Simulation summary

## LaPdIn (P-62m)
DFT (r2SCAN) results
volume: 24.2 Å³/atom